Simulation summary

According to ωB97M-V//r²SCAN+rVV10, the reaction Sc* + 3 F* + pyridine(g) → Sc vacancy + ScF3(py)(g) (py = pyridine) at a top Sc atom (originally bonded to 6 F) on ScF3 (100) facet at its site of sixfold coordination (cell area 1.62 nm²) (remark: not checked against measurements; includes a rearrangement of the surface; the vacancy's form may be peculiar to r2SCAN+rVV10) has an overall ΔE per removed atom of 3.00 eV.
At the DFT (LDA) level, NaCl-type MgO supercell (16 f.u.) with 2 B substituting for Mg and 1 Mg vacancy (lowest arrangement found, stress-free, space group Fmm2, pseudocubic axes a ≤ b ≤ c) (remark: not checked against measurements; includes local shifts around the defects) shows an average a-axis polar displacement of magnesium atoms of 0.000 Å, a mean Mg polar displacement along the b axis of 0.000 Å, an average polar displacement of Mg along c of 0.112 Å and a formal-charge ionic polarization of 32.8 μC cm⁻².
According to PBE0-D3(BJ) on r²SCAN+rVV10 geometries, the reaction Si-C + HBr → Si-Br + H-C of one molecule with one Si-C bond in amorphous silicon oxycarbide with 9% C and no H (modelled as Si42C10O64) (at one 1.89 Å bond picked as typical, with the attacked Si bonded to 2 O and 2 C, and the leaving C to 4 Si at angles of 82°, 112° and 120° to the bond) (remark: the same calculation in r2SCAN+rVV10 missed its lab check on reaction energies; the glass is a bond-switching model) has a reaction energy relative to the gas-phase molecule and the pristine glass (negative = exothermic) of 1.26 eV.
According to LAK on r²SCAN geometries, an O atom (neighbours Ga at 1.81 Å (which has 4 O), Ga at 1.87 Å (4 O), Ga at 1.99 Å (5 O); 3.29 Å from the defect) at an O vacancy holding one H (charge +1; as H on metal; the missing O was bonded to 2 In and 1 Ga; nearest metals In at 1.9 Å, In at 2.1 Å, Ga at 2.7 Å, Ga at 3.1 Å and Ga at 3.4 Å) in amorphous In-Ga-Zn-O (In:Ga:Zn = 3:2:1) (remark: such values missed their lab check; a learned potential made the glass) has a nuclear quadrupole coupling constant C_Q of ¹⁷O of 4.85 MHz and an asymmetry parameter η of the electric field gradient tensor of 0.42.
According to CCSD(T)//ωB97X-D3(BJ), the gas-phase reaction AlH(CH3)I + HI → AlHI2 + CH4 has a Δ_rH(298 K) of -143.1 kJ/mol.
According to r²SCAN+rVV10, the reaction Hf* + F* + Ga(NMe2)3(g) → Hf(NMe2)* + GaF(NMe2)2(g) at the added Hf atom (originally bonded to 6 F) on HfF4(100) with one added HfF4 unit (1.52 nm² cell) (remark: not checked against measurements) has a ligand-uptake reaction energy of 0.04 eV.
According to LAK on r²SCAN geometries, an O atom (bonded to 3 In; 3.41 Å from the defect) at interstitial H (charge -1; as H on metal; nearest metals In at 1.7 Å, In at 3.1 Å, In at 3.1 Å, In at 3.2 Å and In at 3.5 Å) in amorphous In2O3 (remark: such values missed their lab check; a learned potential made the glass; usually not the lowest form at this charge; includes a lasting rearrangement of the glass) has a nuclear quadrupole coupling constant C_Q of ¹⁷O of 4.32 MHz.
According to RPBE on r²SCAN geometries, Li diffusing by the vacancy mechanism in Nb (Im-3m, #229) (substitutional on the Nb site, paired with V_Nb) (remark: not checked against measurements) has a 3D migration barrier of 0.60 eV, a peak energy of the highest impurity–vacancy exchange step, measured from the most strongly bound impurity–vacancy pair of 0.30 eV and a solute–vacancy binding energy (positive = attractive) of 0.21 eV.
According to RPBE on rescaled r²SCAN geometries, a free-standing (110) slab, 1.25 nm thick, of PtAl2 (Fm-3m, #225) (6-atomic-layer-thick film) (remark: this method missed its lab check on elements' work functions) has a work function Φ of 4.42 eV.
According to r²SCAN+rVV10, a 4-atom Mg cluster on α-cristobalite SiO2(101) at 4.9 F nm⁻² (before reaction with the surface) (remark: this method missed its lab check; the flat form may be barely stable, or a saddle; the flat form isn't level) has a heaped or upright form energy, taken relative to the flat-lying form of -0.80 eV.
According to optB88-vdW//rev-vdW-DF2, MeCpH adsorbed on Ir(100) (MeCpH: 1-methylcyclopentadiene) (remark: the same calculation in rev-vdW-DF2 missed its lab check on binding energies) has a free energy of adsorption with harmonic vibrational contributions at 200 °C and 10 Pa of -1.49 eV, a free energy of adsorption with harmonic vibrational contributions at 300 °C and 10 Pa of -1.18 eV and a free energy of adsorption with harmonic vibrational contributions at 400 °C and 10 Pa of -0.88 eV.
At the hybrid DFT (HSE06) level, N_O + H near the interface of amorphous Al2O3 on amorphous InGaZnO4 (6.6 Å from interface 2 on the amorphous InGaZnO4 side) (remark: one site in one model; the passivant doesn't stay bonded at the defect; this method missed its lab check) shows a Fermi contact coupling of 14N at the atom carrying the most spin, charge state +4 of 25.1 MHz.
At the DD-PBE0 on HSE06 geometries level, Mg on Hf's site next to interstitial Cu in monoclinic HfO2 (P21/c) (charge 0, spin 1/2, about C1 symmetry, nucleus: O with 1 Cu at 1.91 Å, 2 Hf at 2.07 to 2.16 Å and 1 Mg at 2.14 Å, 1.91 Å from the atom with the most spin) shows a ¹⁷O isotropic hyperfine coupling constant of -43.3 MHz, a ¹⁷O anisotropic HFCC A_aniso (A∥ = A_iso + 2A_aniso) of -15.3 MHz, a ¹⁷O nuclear quadrupole coupling e²Qq/h of -3.47 MHz and a net unpaired spin inside the atomic Voronoi polyhedron of 0.086 electrons.
At the r²SCAN+rVV10//rev-vdW-DF2 level, the reaction Ru(dmpd)2* → Ru(dmpd)* + dmpd* on Ru(0001) (dmpd: 2,4-dimethylpentadienyl) (remark: this method puts whole depositions too far uphill) shows a ΔE_r (each adsorbed species calculated separately) of -3.33 eV.
At the RPBE level, Mo diffusion along the coincidence interface of Ru(0001) with O-terminated α-quartz SiO2(0001) (commensurate 13:4 interface supercell, rotated 13.9°, SiO2 strained -0.9%/-0.9%) (remark: the same calculation in r2SCAN missed its lab check; an idealized interface) shows a relative energy of substitutional Mo, referenced to the most stable Mo state there of 0.00 eV and an energy of the Mo_Ru–V_Ru pair relative to the most stable Mo state there of 0.41 eV.
At the hybrid DFT (HSE06) level, the Ga2In≡As• dangling-bond center near the Al2O3/In0.5Ga0.5As(110) interface (1.1 Å into the In0.5Ga0.5As from interface 2, the lower (110) face of In0.5Ga0.5As against Al2O3, total charge -1, reaction: As-H + H in a bond of the channel → bare As + H2) (remark: one path at one site in one model; the bonds that change differ from those named; the products have a lower arrangement; not checked against measurements) shows an energy of the final state relative to the neutral dangling bond alone, H2 in the gas and an electron at the conduction edge of In0.5Ga0.5As of 0.49 eV.
At the r²SCAN on HSE06 geometries level, Mn on Ti's site in rutile TiO2 (P42/mnm) (charge +1, spin 2, about C1 symmetry) (remark: a lower, rearranged state exists) shows a total manganese spin population of 2.73 electrons, a total oxygen spin population of 1.29 electrons and a total titanium spin population of -0.02 electrons.
According to ωB97X-D3(BJ), the transition state of the gas-phase protolysis Rh(Me-amd)(CO)2 + N2H4 → Rh(NH2NH)(CO)2 + HMe-amd (singlet path; HMe-amd: N,N'-dimethylacetamidine, Me-amd: N,N'-dimethylacetamidinate) has a Rh-N distance (breaking bond) of 2.11 Å, a Mayer bond order of the scissile rhodium–nitrogen bond of 0.37, a H-N distance (breaking bond) of 1.30 Å, a Mayer bond order of the scissile hydrogen–nitrogen bond of 0.56, a r_Rh–N (forming bond) of 2.07 Å and a MBO of the forming Rh–N bond of 0.57.
At the DFT (r2SCAN) level, an In atom (bonded to 5 O; to 6 O without the defect; 3.77 Å from the defect) at an O vacancy with one H 3.3 Å away (charge -1; as H on metal; the missing O was bonded to 1 In and 2 Ga; the metals nearest to the vacant site are In at 1.5 Å, Ga at 1.7 Å, Ga at 2.7 Å, Ga at 3.5 Å and In at 3.7 Å) in amorphous In-Ga oxide (In:Ga = 1:1) (remark: such values missed their lab check, which had only other elements; a learned potential made the glass; metals trap two of the electrons, and in HSE06 such forms are almost never as stable as charge +1; the sign means little, as η is near 1) shows a ¹¹⁵In quadrupolar coupling constant C_Q of -230 MHz and an asymmetry parameter η of the electric field gradient tensor of 0.96.
At the DFT (r2SCAN) level, the Cr_Ti defect in Ti2AlN (P63/mmc, #194) shows a Bader charge on Cr of 0.62 e, a local magnetic moment on Cr of 2.35 μB, a relaxation volume of -3.0 Å³ and a minimum Cr-N distance of 2.07 Å.
At the ωB97M-V/SMD//B3LYP-D4 level, water-driven Si-H bond cleavage of the silicon native oxide model Si(OSiH3)(SiH3)2-H in aqueous solution with H3PO4 assisting (extra explicit waters: 3, etchant: 1 M, mechanism: associative, path: alternative to the lowest found) (remark: this method missed its lab check) shows a ΔG‡(25 °C, largest rise from reactants or any earlier minimum) of 107.5 kJ/mol.
At the DD-PBE0 on HSE06 geometries level, W on Hf's site in HfZrO4 (Pc) (polar orthorhombic phase, Hf and Zr in alternate (001) planes, charge -2, spin 1, about C1 symmetry, nucleus: Zr with 7 O at 2.06 to 2.33 Å and 1 W at 2.87 Å, 2.87 Å from the atom with the most spin) (remark: not checked against measurements; this charge is never the stable one) shows a ⁹¹Zr nuclear quadrupole coupling constant (NQCC) of 28.0 MHz.
At the PBEsol (partly with r²SCAN force constants) + T-matrix and Boltzmann transport level, the S_O defect in β-Ga2O3 (threefold O site, two Ga_oct neighbors, charge +2, off-center S, free-carrier scattering neglected, 1e20 cm⁻³ defects) (remark: the same calculation in r2SCAN missed its lab check on dopants that give free carriers; the defect's scattering is probably a little low; the longest shear waves are probably too slow) shows an average rate of phonon scattering by defects at 1 THz of 0.98 ns⁻¹.
According to r²SCAN+rVV10, polar orthorhombic (Pca21) HfO2 with Ti on 6.25% of the cation sites (clamped to the polar phase's (001) plane at +2% biaxial strain, in its own lowest orientation, one quasi-random Hf30Ti2O64 cell) (remark: not checked against measurements) has a shortest pseudocubic lattice parameter of 4.950 Å, an intermediate edge length of the pseudocubic cell of 5.098 Å and a longest pseudocubic axis of 5.326 Å.
At the HSE06 on r²SCAN geometries level, an O atom (bonded to 2 In and 2 Zn at 1.92 to 2.28 Å) in amorphous In-Ga-Zn-O (In:Ga:Zn = 2:1:3) (pristine structure from quench run 3) (remark: such values missed their lab check; a learned potential made the glass) shows a nuclear quadrupole coupling constant C_Q of ¹⁷O of 1.73 MHz.
At the HSE06-D3//r²SCAN+rVV10 level, CoCp(CO)2 adsorbed on Si(111), with one CH3 on each top Si atom (molecular adsorption, coverage 0.87 nm⁻²) (remark: not checked against measurements) shows an adsorption energy, defined as E(adsorbate/surface) − E(surface) − E(free adsorbate) of -0.43 eV.
According to DFT (LDA), wurtzite GaN with Ca on 12.5% of the cation sites and Ge on 12.5% of the cation sites (stress-free, one quasi-random Ga36Ca6Ge6N48 cell, uniform polarization reversal through the layered hexagonal structure) (remark: the same calculation in r2SCAN+rVV10 missed its lab check; real films switch at far lower fields) has a homogeneous-switching coercive field from the path's steepest slope, forward of 38.2 MV/cm and a homogeneous-switching coercive field from the path's steepest slope, backward of 38.4 MV/cm.
At the DFT-PBEsol level, the band of the antisymmetric Hf-N stretch of NH2 bonded to Hf (mixed with the motion of the slab's own bonds; the higher in wavenumber of 2 such; one mode per cell) at the reacting site after the step N-H* + N-Hf(NH2)3* → (N)2Hf(NH2)2* + NH3 (earlier: HfCl4 binds at N-H and loses Cl as HCl, then NH3 replaces the grafted group's Cl with NH2, releasing HCl (three times)) on β-Si3N4(0001) with 6.0 NH2 and 6.0 NH per nm² (1.5 nm² cell) (remark: not checked against measurements; the product may have lower forms; less sure, as it couples to atoms that were held; rough, from few k-points) shows a per-cell infrared absorption intensity summed over x and y in the surface plane of 210 km/mol.
At the HSE06 on r²SCAN geometries level, an O atom (bonded to 4 Zn; 3.01 Å from the defect) at interstitial H (charge -1; as a hydroxyl; nearest metals Zn at 2.2 Å, Zn at 2.4 Å, Zn at 2.5 Å, Zn at 2.6 Å and Zn at 2.7 Å) in amorphous GaZnO_x (Ga/Zn = 1/2) (remark: such values missed their lab check; a learned potential made the glass; metals trap two of the electrons, and in HSE06 such forms are almost never as stable as charge +1; includes a lasting rearrangement of the glass; the sign means little, as η is near 1) shows a nuclear quadrupole coupling constant C_Q of ¹⁷O of -1.95 MHz.
At the hybrid DFT (HSE06) level, the Cl_i defect in zircon-type ZrSiO4 (μ_i = μ_i(pure element) for every species) (remark: a lower state may be missing; not checked against measurements) shows a formation energy at the VBM for charge state -2 of 14.81 eV.
At the hybrid DFT (HSE06) level, the Vac_N–S_N pair in AlN (charge -1, spin 1/2, about C1 symmetry, nucleus: Al with 4 N at 1.86 to 1.90 Å, 6.07 Å from the atom with the most spin) (remark: the isotropic part lacks core polarization) shows an isotropic hyperfine parameter a for ²⁷Al of 23.8 MHz and a ²⁷Al anisotropic hyperfine constant b (A∥ = a + 2b) of 1.58 MHz.
According to r²SCAN + a Boltzmann size-effect model, Pd2In (Pnma, #62) ((110)-oriented single crystal, current direction [1-10], completely diffuse boundary scattering at the surfaces) (remark: not checked against measurements; its bulk resistivity comes from a calculation that missed its lab check) has a 295 K resistivity of a 5 nm-thick film of 35.3 uOhm cm, a 295 K resistivity of a 10 nm-thick film of 27.3 uOhm cm and a 295 K resistivity of a 20 nm-thick film of 22.8 uOhm cm.